crystal; space group; theory; redness a* less yellowness b*
ordered Ta0.5Nb0.5S2; P-3m1; r²SCAN; -24
BaBeBP2; Pmc21; r²SCAN; 8